Simulation summary

harmonic transition-state theory on optB88-vdW//rev-vdW-DF2 gives Cu–F bond cleavage in adsorbed CuF on Cu(111), leaving Cu* and F* (remark: the same calculation in rev-vdW-DF2 missed its lab check on barriers) a base-10 logarithm of the forward reaction rate constant in s⁻¹ at 200 °C of 11.0, a base-10 logarithm of the forward reaction rate constant in s⁻¹ at 300 °C of 11.3, a base-10 logarithm of the forward reaction rate constant in s⁻¹ at 400 °C of 11.6, a base-10 logarithm of the per-site reverse rate constant in s⁻¹ at 300 °C and unit coverages of 11.7 and a common logarithm of the reaction probability per molecule striking the surface from the gas at 300 °C of 0.0. harmonic transition-state theory on r²SCAN+rVV10//rev-vdW-DF2 predicts that cyclo[CCHCH2CH(O)CHCH]_ad + O_ad → cyclo[CCHCHCH(O)CHCH]_ad + OH_ad on the (10-15) surface of Ru (remark: the same calculation in rev-vdW-DF2 missed its lab check on barriers) has a lg(k_f/s⁻¹) at 200 °C, site-normalised, unit coverages of -5.5, a lg(k_f/s⁻¹) at 300 °C, site-normalised, unit coverages of -2.2, a lg(k_f/s⁻¹) at 400 °C, site-normalised, unit coverages of 0.1 and a base-10 logarithm of the per-site reverse rate constant in s⁻¹ at 300 °C and unit coverages of -3.9. harmonic transition-state theory on RPBE//rev-vdW-DF2 predicts that the reaction Mo((CH3)3CN)2(N(CH3)2)2* → Mo((CH3)3CN)(N(CH3)2)2* + (CH3)3CN* on Mo(110) precovered with 4.6 O per nm² (cell cross-section 1.75 nm^2) (remark: may be too fast, as any rise to the separated fragments isn't counted; the reactant is unbound in this method, so this means little) has a base-10 logarithm of the forward reaction rate constant in s⁻¹ at 200 °C of 9.7, a base-10 logarithm of the forward reaction rate constant in s⁻¹ at 300 °C of 10.3 and a base-10 logarithm of the forward reaction rate constant in s⁻¹ at 400 °C of 10.7. harmonic transition-state theory on rev-vdW-DF2 gives Al(CH3)3Cl* → Al(CH3)2Cl* + CH3* on Al-terminated γ-TiAl(110) (remark: this method missed its lab check on barriers) a base-10 logarithm of the forward reaction rate constant in s⁻¹ at 200 °C of 9.0, a base-10 logarithm of the forward reaction rate constant in s⁻¹ at 300 °C of 9.6, a base-10 logarithm of the forward reaction rate constant in s⁻¹ at 400 °C of 10.0 and a base-10 logarithm of the per-site reverse rate constant in s⁻¹ at 300 °C and unit coverages of 5.0. harmonic transition-state theory on rev-vdW-DF2 gives the dissociation of N(CH3)2* into CH3NCH2* and H* on the Si-terminated TiSi(210) surface (lattice parameters b < c < a) (remark: this method missed its lab check on barriers) a base-10 logarithm of the forward reaction rate constant in s⁻¹ at 200 °C of 4.1, a base-10 logarithm of the forward reaction rate constant in s⁻¹ at 300 °C of 5.6, a base-10 logarithm of the forward reaction rate constant in s⁻¹ at 400 °C of 6.7 and a base-10 logarithm of the per-site reverse rate constant in s⁻¹ at 300 °C and unit coverages of 5.7. harmonic transition-state theory on r²SCAN+rVV10//rev-vdW-DF2 predicts that the surface step RhCl(PF3)2* + B* → Rh(PF3)2* + BCl* on the (211) face of rhodium (remark: the same calculation in rev-vdW-DF2 missed its lab check on barriers; a bond is so stretched that an adsorbate may be little more than its pieces; the barrier may be far too high, as the path may not begin at the reactant's lowest pose; the path may not begin at the reactant's pose; the slab's lower magnetic state isn't used) has a lg(k_f/s⁻¹) at 200 °C, site-normalised, unit coverages of -5.2, a lg(k_f/s⁻¹) at 300 °C, site-normalised, unit coverages of -2.2 and a lg(k_f/s⁻¹) at 400 °C, site-normalised, unit coverages of -0.1. harmonic transition-state theory on rev-vdW-DF2 predicts that the decomposition of adsorbed SiCl2N(C(CH3)(NCH3))(CH3) to adsorbed SiClN(C(CH3)(NCH3))(CH3) and adsorbed Cl over the Ni/Si-terminated (111) surface of NiSi (remark: this method missed its lab check on barriers) has a base-10 logarithm of the forward reaction rate constant in s⁻¹ at 200 °C of 8.6, a base-10 logarithm of the forward reaction rate constant in s⁻¹ at 300 °C of 9.7, a base-10 logarithm of the forward reaction rate constant in s⁻¹ at 400 °C of 10.4 and a base-10 logarithm of the per-site reverse rate constant in s⁻¹ at 300 °C and unit coverages of 7.0. harmonic transition-state theory on rev-vdW-DF2 predicts that the surface reaction CH2NH(ads) → CHNH(ads) + H(ads) on ScSi(010) with mixed Sc/Si termination (c < a < b) (remark: this method missed its lab check on barriers) has a base-10 logarithm of the forward reaction rate constant in s⁻¹ at 200 °C of 6.6, a base-10 logarithm of the forward reaction rate constant in s⁻¹ at 300 °C of 7.7, a base-10 logarithm of the forward reaction rate constant in s⁻¹ at 400 °C of 8.6, a base-10 logarithm of the per-site reverse rate constant in s⁻¹ at 300 °C and unit coverages of 6.8 and a common logarithm of the reaction probability per molecule striking the surface from the gas at 300 °C of 0.0. harmonic transition-state theory on RPBE//rev-vdW-DF2 gives the decomposition step of surface-bound cyclic CH2CH2CH2CH2CH2CH to cyclic CH2CH2CH2CH2CHCH plus adsorbed H on Ir(111) a base-10 logarithm of the forward reaction rate constant in s⁻¹ at 200 °C of 8.4, a base-10 logarithm of the forward reaction rate constant in s⁻¹ at 300 °C of 9.3, a base-10 logarithm of the forward reaction rate constant in s⁻¹ at 400 °C of 9.9 and a base-10 logarithm of the per-site reverse rate constant in s⁻¹ at 300 °C and unit coverages of 7.9. harmonic transition-state theory on RPBE//rev-vdW-DF2 predicts that the decomposition of SiH3F* into SiH3* and F* over Si/Ti-terminated TiSi2(131) in the C54 phase (lattice constants ordered a < b < c) has a base-10 logarithm of the forward reaction rate constant in s⁻¹ at 200 °C of 9.6, a base-10 logarithm of the forward reaction rate constant in s⁻¹ at 300 °C of 10.1, a base-10 logarithm of the forward reaction rate constant in s⁻¹ at 400 °C of 10.5, a base-10 logarithm of the per-site reverse rate constant in s⁻¹ at 300 °C and unit coverages of 0.2 and a common logarithm of the reaction probability per molecule striking the surface from the gas at 300 °C of -1.3. harmonic transition-state theory on optB88-vdW//rev-vdW-DF2 gives CH3C(CH)CH2* dissociation to CH3C(CH)CH* + H* at the (110) surface of tungsten (remark: the same calculation in rev-vdW-DF2 missed its lab check on barriers) a base-10 logarithm of the forward reaction rate constant in s⁻¹ at 200 °C of 10.9, a base-10 logarithm of the forward reaction rate constant in s⁻¹ at 300 °C of 11.4, a base-10 logarithm of the forward reaction rate constant in s⁻¹ at 400 °C of 11.8 and a base-10 logarithm of the per-site reverse rate constant in s⁻¹ at 300 °C and unit coverages of 5.6. harmonic transition-state theory on optB88-vdW//rev-vdW-DF2 gives CH2NH* → CHNH* + H* on Co/Si-terminated CoSi2(110) (remark: the same calculation in rev-vdW-DF2 missed its lab check on barriers) a base-10 logarithm of the forward reaction rate constant in s⁻¹ at 200 °C of 6.8, a base-10 logarithm of the forward reaction rate constant in s⁻¹ at 300 °C of 7.8, a base-10 logarithm of the forward reaction rate constant in s⁻¹ at 400 °C of 8.6, a base-10 logarithm of the per-site reverse rate constant in s⁻¹ at 300 °C and unit coverages of 9.4 and a common logarithm of the reaction probability per molecule striking the surface from the gas at 300 °C of 0.0. harmonic transition-state theory on RPBE//rev-vdW-DF2 gives the surface reaction SiHF3* → SiF3* + H* on the Si-terminated MnP-type RhSi(011) surface (axes b < a < c) (remark: the saddle is mainly another motion than the bond's breaking; the reactant is unbound in this method, so this means little) a base-10 logarithm of the forward reaction rate constant in s⁻¹ at 200 °C of 9.7, a base-10 logarithm of the forward reaction rate constant in s⁻¹ at 300 °C of 10.0 and a base-10 logarithm of the forward reaction rate constant in s⁻¹ at 400 °C of 10.2. harmonic transition-state theory on optB88-vdW//rev-vdW-DF2 gives Me-amd* + H2O2* → HMe-amd* + OOH* on the Ni(111) surface (HMe-amd: N,N'-dimethylacetamidine, Me-amd: N,N'-dimethylacetamidinate) (remark: the same calculation in rev-vdW-DF2 missed its lab check on barriers; a reactant or product has no intact minimum) a lg(k_f/s⁻¹) at 200 °C, site-normalised, unit coverages of 12.5, a lg(k_f/s⁻¹) at 300 °C, site-normalised, unit coverages of 12.4 and a lg(k_f/s⁻¹) at 400 °C, site-normalised, unit coverages of 12.3. harmonic transition-state theory on r²SCAN+rVV10//rev-vdW-DF2 gives *HCHO → *HCO + *H on Al3Ta(110) (Al-terminated) (remark: the same calculation in rev-vdW-DF2 missed its lab check on barriers) a base-10 logarithm of the forward reaction rate constant in s⁻¹ at 200 °C of 3.6, a base-10 logarithm of the forward reaction rate constant in s⁻¹ at 300 °C of 5.4, a base-10 logarithm of the forward reaction rate constant in s⁻¹ at 400 °C of 6.6 and a common logarithm of the reaction probability per molecule striking the surface from the gas at 300 °C of 0.0. harmonic transition-state theory on RPBE//rev-vdW-DF2 predicts that *SiH3CH3 → *SiH2CH3 + *H on NbSi2(10-12) (Si-terminated) has a base-10 logarithm of the forward reaction rate constant in s⁻¹ at 200 °C of 13.0, a base-10 logarithm of the forward reaction rate constant in s⁻¹ at 300 °C of 13.1, a base-10 logarithm of the forward reaction rate constant in s⁻¹ at 400 °C of 13.1, a base-10 logarithm of the per-site reverse rate constant in s⁻¹ at 300 °C and unit coverages of 7.7 and a common logarithm of the reaction probability per molecule striking the surface from the gas at 300 °C of -2.9.